Calculated properties

near-interface N dangling bond back-bonded to two Si for Si$_3$N$_4$ on Si(001), 3.0 Å into the amorphous Si3N4 from interface 1, total charge 0, reaction: N• + H2 → N-H + H | HISS (remark: one path at one site in one model; the released atom ends up bonded, not free; an end point may not be fully relaxed; not checked against measurements) | reaction energy for infinitely separated reactants and products -0.27 eV
(-111) facet of monoclinic HfO$_2$ hydroxylated to 2.3 terminal and 2.3 bridging OH sites per nm², band of the torsion of OH bonded to Hf (mixed with the bend of OH bonded to Hf; 2 modes per cell) at the reacting site after the step Mo(CO)6 → Mo(CO)5* + CO, lateral cell size 1.3 nm² | r2SCAN+rVV10 (remark: such values missed their lab check in r2SCAN+rVV10; the product may have lower forms; less sure, as it couples to atoms that were held) | intensity-weighted centroid of the harmonic frequencies 575 cm-1 | ν̃_harm with H replaced by ²H 421 cm-1
orthorhombic LuSi in No. 63 | PBEsol + Boltzmann transport (remark: the same calculation in r2SCAN missed its lab check) | ρ$_a$(673 K), phonon-limited 120 uOhm cm | b-axis phonon-limited resistivity at 673 K 73.2 uOhm cm | phonon-limited electrical resistivity along c at 673 K 22.3 uOhm cm | average electrical resistivity over crystal directions at 673 K, phonon scattering only 44.9 uOhm cm
CH$_3$F on α-cristobalite SiO$_2$(101) with 4.9 single silanols per nm², associative (non-dissociative) adsorption at 0.61 nm⁻² | rev-vdW-DF2//r2SCAN+rVV10 (remark: the same calculation in r2SCAN+rVV10 missed its lab check) | adsorption energy, defined as E(adsorbate/surface) − E(surface) − E(free adsorbate) -0.36 eV